Computed values

La2GaAl5 in Amm2, (010) surface, 16.5 Å film | r2SCAN | workfunction: 3.47 eV
tetragonal InMgPt2(100) surface in #139, 6.2 Å film | r2SCAN+rVV10 | workfunction: 4.25 eV
tetragonal Al8In(001) surface in #139, 4.0 Å film | LDA | workfunction: 4.53 eV
cubic Al12Si(001) surface in #204, 7.6 Å film | LDA | workfunction: 4.20 eV